Calculated properties

rev-vdW-DF2 gives the reaction CH3CNCH3* → CH3NCCH2* + H* on Al-terminated Ni2Al3(10-11) (remark: this method missed its lab check) an intrinsic activation energy of the surface step, from the adsorbed reactant of 1.15 eV.
DFT-HSE06 gives Ru_Cd in zinc-blende CdTe (remark: a charge may not be stable) a maximum stable charge state of 2 e.
r²SCAN+rVV10 gives Ge(100)-p(2×2) + 9.4 N/nm², adsorbed on the bare buckled-dimer surface (1.28 nm² cell) (remark: a rebuilt layer, which a real surface needn't reach; this method missed its lab check on level shifts) a shift of the vacuum level from the unmodified surface, relative to the potential deep in the slab of -0.11 eV.
ωB97X-D3(BJ) predicts that the product-complex minimum on the gas-phase potential energy surface for the protolysis WH3(O)Cl + H2 → WH4(O) + HCl (singlet) has a d(W–Cl) for the bond broken by the reaction of 2.55 angstrom, a Mayer bond order (MBO) of the W–Cl bond cleaved during the reaction of 0.41, a length of the H-H bond cleaved in the reaction of 2.55 angstrom, a Mayer bond order of the hydrogen–hydrogen bond that breaks during the reaction of 0.00, a W-H bond distance (bond that forms during the reaction) of 1.74 angstrom and a Mayer bond order of the W–H bond formed in the reaction of 0.95.
DFT-r2SCAN gives Sn solute at the (11-24)[1-100] symmetrical tilt grain boundary in hcp Ru (one solute atom per 0.65 nm²) (remark: not checked against measurements; the host has moments that may be an artifact) a solute energy at the most stable free-surface site on either side of the fracture, relative to substitutional solution in bulk Ru (negative = segregates) of -3.16 eV.
RPBE on r²SCAN geometries predicts that Sc_Si in RuSi (Pm-3m) (rich limits set by the pure elements or spontaneous vacancies, ignoring other compounds) (remark: not checked against measurements) has a heat of solution of bulk scandium at the Ru-rich limit of -1.21 eV and a heat of solution of bulk scandium at the Si-rich limit of -0.74 eV.
PBEsol on r²SCAN+rVV10 geometries predicts that a shorted metal-ferroelectric-metal structure of Pca2_1 Hf0.5Zr0.5O2(001) with Ni(110) as top and bottom electrodes (8 cation planes thick, ordered alloy, fcc Ni strained to fit the film, abrupt single-domain model, polarization counted from cubic fluorite) (remark: the same calculation in HSE06 missed its lab check) has a Φ_n (P pointing toward the interface) of 2.41 eV and a Φ_p (P pointing toward the interface) of 1.64 eV.
ωB97M-V//ωB97X-D3(BJ) predicts that the electron-induced loss of a singly charged hydrogen cation from gas-phase PH2(NiPr2) leaving neutral PH(NiPr2) and 2 free electrons (remark: not checked against measurements) has a thermochemical threshold at 0 K of 16.54 eV.
RPBE + harmonic transition-state theory on rescaled r²SCAN geometries and vibrations predicts that S migration by the interstitial mechanism in TiC (Fm-3m) (at rest S takes a site of C and pushes that atom out, under 1 bar of S2, as if the solution stayed dilute and no compound formed) (remark: not checked against measurements; the lowest interstitial has a host atom off its site, which may take a high barrier to reach; in the undisturbed crystal it would dissolve less, bind to vacancies much more strongly and perhaps move faster; a lower path may have been missed; reaching this path from the most stable site may cost more) has a base-10 logarithm of the permeability in atoms per meter per second at 100 °C of -90.4, a base-10 logarithm of the permeability in atoms per meter per second at 400 °C of -42.4 and a base-10 logarithm of the permeability in atoms per meter per second at 800 °C of -20.0.
r²SCAN-D4//rev-vdW-DF2 gives solid Cr(C5Me5)(C6H10)(NO) (C6H10 has SMILES C=C(C)C(=C)C) (molecular crystal, space group P21/c, 4 formula units per primitive cell) (remark: the same calculation in rev-vdW-DF2 missed its lab check on differences between like compounds) a sublimation energy excluding zero-point and thermal contributions of 99.1 kJ mol⁻¹, a ΔH_subl at 298 K (est., static energy less 2RT) of 94.2 kJ mol⁻¹ and a D4 term of the sublimation energy excluding zero-point and thermal effects of 63.8 kJ mol⁻¹.
DFT-HSE06 gives Ag_In in zinc-blende InP (F-43m) (in its lowest form at each charge) a double acceptor level (-/2-) above E_v of 0.63 eV, a linear pressure coefficient of ε(-1/-2) − E_VBM of 9 meV/GPa and a ∂(E_CBM − ε(-1/-2))/∂P of 80 meV/GPa.
LAK ΔSCF on r²SCAN geometries predicts that an O atom (neighbours Ga at 1.85 Å (which has 5 O), Ga at 1.89 Å (5 O), Ga at 1.97 Å (4 O); 2.64 Å from the defect) at interstitial H (charge -1; as H on metal; nearest metals Ga at 1.6 Å, Ga at 2.5 Å, Ga at 3.0 Å, Ga at 3.2 Å and Ga at 3.3 Å) in Ga2O3 with an amorphous structure (remark: not checked against measurements; a learned potential made the glass; usually not the lowest form at this charge; includes a lasting rearrangement of the glass; without the cell's charged background, about 0.2 eV higher per unit of positive charge) has an O 1s core-level shift (CLS) from the mean O binding energy in the pristine film of -0.55 eV.
DFT-r2SCAN predicts that the v_Al-O_i associate in PdAl (P213) (remark: not checked against measurements; a lower pair with a displaced host atom isn't counted; only metastable, as the same atoms are lower as a pair) has an E_f − E_f,min for O sites, Pd-rich limit bounded by zero native defect formation energy of 0.59 eV, an E_f − E_f,min for O sites, Al-rich limit bounded by zero native defect formation energy of 3.08 eV and a relative formation energy of O (most stable site = 0) at chemical potentials midway between the two limits of 1.50 eV.
DFT-r2SCAN gives vacancy-mediated Pd diffusion in TaC (Fm-3m) (on C's site, paired with a vacancy of C, rich limits set by the pure elements or spontaneous vacancies, ignoring other compounds) (remark: this method missed its lab check; diffusion in real samples may be far faster) an activation energy for diffusion including vacancy formation in the tantalum-rich limit of 3.21 eV and an activation energy for diffusion including vacancy formation in the carbon-rich limit of 3.84 eV.
r²SCAN on r²SCAN+rVV10 geometries predicts that the reaction Si-N + CH3OH → Si-OCH3 + H-N of one molecule with one Si-N bond in amorphous SiBCN with 8 at.% H (Si28B24N54C8H10 model) (at one 1.77 Å bond picked for a low transition state, with the attacked Si bonded to 3 N and 1 C, and the leaving N to 1 H, 1 B and 1 Si at angles of 108° and 146° to the bond) (remark: barely checked against measurements; the glass is a bond-switching model; other bonds change too; this glass's gap and easiest reactions may be those of defects; probably about 0.2 eV too low, to judge by coupled cluster on molecules) has a ΔE‡ (relative to the separated gas molecule and glass) of 0.27 eV and an activation barrier ΔE‡ referenced to the molecule's most stable precursor state at the bond of 0.12 eV.
r²SCAN+rVV10 gives a Mo atom (in F4HMoO; bonded to 4 F and O, and to 2 O of the surface) of the adsorbed product of the step O-MoF5* + H2O → O-MoF4(OH)* + HF (earlier: MoF6 binds at O-H and loses F as HF) on OH-terminated amorphous InGaZnO4 (6.9 OH nm⁻²) (coverage 0.86 per nm²) (remark: one small patch, and a learned potential made the glass; the surface is metastable, as it has a lower form; the product may have lower forms) a shortest Mo-F bond distance of 1.88 angstrom, a maximum Mo–F bond length of 1.94 angstrom, a d(Mo–O) of 2.11 angstrom, a minimum Mo–O bond distance to the substrate of 1.78 angstrom, a maximum Mo–O bond distance to the substrate of 2.04 angstrom and a vertical distance above the highest heavy atom of the adsorbate-free surface of 0.0 angstrom.
CCSD(T)//ωB97X-D3(BJ) predicts that the vapor-phase ligand metathesis of WF6 with In(CH3)3 giving W(CH3)F5 and In(CH3)2F (remark: not checked against measurements) has a ΔH of reaction at 298 K of 51.8 kJ mol⁻¹.
DFT-HSE06 gives a Ga vacancy with added 3 H near the interface of amorphous Al2O3 on β-Ga2O3(-201) (2.3 Å into the β-Ga2O3 from interface 1) (remark: one site in one model; includes a wider rearrangement of the stack; not checked against measurements) a binding energy of 3 H relative to free atoms (positive = bound), in charge state 0 before and after of 16.01 eV and a binding energy (positive if bound) relative to 3 free H atoms (Fermi level at the VBM of β-Ga2O3) of 12.99 eV.
r²SCAN on PBEsol geometries gives randomly distributed substitutional Ru on Al sites in RuAl (Pm-3m) (2.8 per 100 lattice sites, or 6% of the Al sites, begun with parallel moments) (remark: this functional tends to overestimate metals' moments) a mean absolute local magnetic moment of 0.06 μ_B and a largest local magnetic moment magnitude of 1.53 μ_B.
DFT-PBEsol gives 6-atom Pd cluster on α-SiO2(101) (cristobalite) with a surface F density of 4.9 nm⁻² (lowest form found, unreacted with the surface) (remark: the same calculation in r2SCAN+rVV10 missed its lab check; includes a change of depth between the clusters) a fragmentation energy into adsorbed clusters of 4 and 2 atoms of 3.22 eV.
LC-ωPBE + transition-state theory with a kT/h prefactor predicts that a Si dangling bond (backed by three Si, a centre of the Pb family) near the interface of Si(110)/SiO2 system (0.9 Å into the Si from interface 1, total charge 0, reaction: Si• + NH3 → Si-NH2 + H) (remark: one path at one site in one model; the bonds that change differ from those named; the released atom ends up bonded, not free; the products have a lower arrangement; not checked against measurements) has a log10 of the ZPE-corrected reverse rate constant in s⁻¹ at 125 °C of 7.7 and a log10 of the ZPE-corrected reverse rate constant in s⁻¹ at 400 °C of 10.0.
r²SCAN with HSE06 band edges predicts that vanadium on the Ga site in ordered Ga0.75Al0.25P (P-43m) (an ordered alloy, in the growth that favours it most, with chemical potentials relative to the elements of -1.02 eV for V and -0.22 eV for Ga) (remark: not checked against measurements) has a formation energy at the VBM for charge state +1 of 1.39 eV, a formation energy at the VBM for charge state 0 of 1.52 eV, a formation energy at the VBM for charge state -1 of 3.33 eV, a formation energy at the VBM for charge state -2 of 5.94 eV and an energy of defect formation with the Fermi level at the gap centre of 1.52 eV.
DFT-r2SCAN gives the Si_Ga-Fe_Ga associate in wurtzite GaN (charge 0, C1 symmetry, local vibrational mode: the 6th highest of 8, in a phonon gap) (remark: its lab check passed, but had no case like this) a harmonic vibrational frequency shift on substituting ³⁰Si for the defect's ²⁸Si of -5.8 1/cm.
RPBE//rev-vdW-DF2 gives the splitting of adsorbed Ta(CH3O)4(NH2) into adsorbed Ta(CH3O)4(NH) and one hydrogen adatom on the nitrogen-terminated (10-11) plane of epsilon-phase TaN (remark: this method puts whole depositions too far uphill; a bond is so stretched that an adsorbate may be little more than its pieces) a reaction energy for separately adsorbed reactants and products of -0.89 eV.
r²SCAN+rVV10 gives Ru(EtCp)2 adsorbed on bare monoclinic HfO2(001) (coverage 0.95 per nm², intact) (remark: partly dissociated, with a bond stretched by over 18%; the surface is metastable, as it has a lower form; a bond of the surface opens) a shortest adsorbate–surface C–Hf distance of 2.47 angstrom, a shortest adsorbate–surface Ru–O distance of 2.07 angstrom, a largest change in Ru–C bond distance upon adsorption of 1.671 angstrom, a largest change in carbon-carbon bond length on adsorption of -0.030 angstrom and a largest change in C–H bond distance upon adsorption of 0.012 angstrom.
DFT-r2SCAN predicts that O2 as a molecular interstitial in an amorphous oxide with cation composition In:Zn = 1:5 (at a site beside a void where it rests at charge 0 as a triplet O2 molecule, with O bonded to Zn at 2.33 Å, Zn at 2.38 Å, Zn at 2.41 Å, and O bonded to Zn at 2.23 Å, Zn at 2.45 Å) (remark: a learned potential made the glass; not checked against measurements, and a related check on crystals missed; one site in one model; in a larger cell the conduction band may take its electrons) has a double acceptor level (-/2-) below E_c of -0.03 eV.
ωB97M-V//ωB97X-D3(BJ) predicts that the gas-phase dissociation LaCl2(OtBu)⁺ → LaCl(OtBu) + Cl⁺ (remark: not checked against measurements) has a dissociation energy at 0 K of 9.35 eV.
DFT-HSE06 gives F on O's site next to W on Hf's site in HfZrO4 (Pc) (polar orthorhombic phase, Hf and Zr in alternate (001) planes, charge 0, spin 3/2, on the O site with 2 Hf and 1 Zr at a mean 2.11 Å, about C1 symmetry, nucleus: Zr with 7 O at 2.04 to 2.29 Å, 3.42 Å from the atom with the most spin) a Voronoi atomic spin population ρ of 0.011 electrons, a l = 0 projected spin population in the atom's PAW sphere of 0.003 electrons and a d-orbital spin population in the atom's PAW sphere of 0.008 electrons.
DFT-r2SCAN gives an O atom (neighbours In at 2.01 Å (which has 5 O), In at 2.11 Å (5 O), In at 2.19 Å (5 O); 2.63 Å from the defect) at an O vacancy (charge +2; the missing O was bonded to 3 In and 1 Ga; nearest metals In at 2.3 Å, In at 2.4 Å, Ga at 2.4 Å, In at 2.5 Å and Ga at 3.7 Å) in amorphous In-Ga-Zn-O (In:Ga:Zn = 3:2:1) (remark: not checked against measurements; a learned potential made the glass; without the cell's charged background, about 0.2 eV higher per unit of positive charge; with the core hole its sign may differ) a ΔE_B(O 1s, initial state) with respect to the pristine-film O average of 0.52 eV and an initial-state O 1s core-level shift (CLS) from the same atom's binding energy in the pristine structure of 0.59 eV.
LAK on r²SCAN geometries predicts that an O atom (bonded to 3 In; 3.12 Å from the defect) at interstitial H (charge +1; as a hydroxyl; nearest metals In at 2.5 Å, In at 2.6 Å, In at 2.6 Å, In at 3.0 Å and In at 3.4 Å) in amorphous In2O3 (remark: such values missed their lab check; a learned potential made the glass) has a ¹⁷O C_Q of -4.84 MHz.
DFT-r2SCAN gives an O atom (bonded to 1 Ga and 2 Zn; 2.96 Å from the defect) at interstitial H (charge -1; as a hydroxyl; nearest metals Ga at 2.4 Å, Zn at 2.5 Å, Zn at 2.6 Å, Zn at 2.6 Å and Ga at 2.7 Å) in amorphous Ga-Zn oxide (Ga:Zn = 2:1) (remark: not checked against measurements; a learned potential made the glass; metals trap two of the electrons; includes a lasting rearrangement of the glass; without the cell's charged background, about 0.2 eV higher per unit of positive charge; with the core hole its sign may differ) a ΔE_B(O 1s, initial state) with respect to the pristine-film O average of -0.54 eV and an initial-state O 1s core-level shift (CLS) from the same atom's binding energy in the pristine structure of 0.08 eV.
rev-vdW-DF2 predicts that SiH2I2 on CH-precovered (6.4 nm⁻²) Si-terminated tetragonal WSi2(112) (1.24 nm² cell) (remark: the surface itself rearranges) has an adsorbate net charge from Bader charge analysis of 0.05 e, a ΔΦ_ads of -0.21 eV and a harmonic ν_max of the adsorbate of 2191 1/cm.